## Ca2CoSbO6 (P2_1/m)
HSE results
calculated band-gap energy: 3.09 eV